[r2SCAN on r2SCAN+rVV10 geometries] vacuum-separated Hf₀.₅Zr₀.₅O₂ (001) slab containing 6 cation layers and constructed from the monoclinic structure (space group P21/c), planes alternating Hf and Zr, 2×1 in-plane supercell, unpassivated, 1 Zn substituting Hf plus 1 O vacancy per 53 Å² surface cell, dopants mid-film (remark: not checked against measurements): solution energy (taking up wurtzite ZnO and giving off monoclinic HfO2) = 1.510 eV per Zn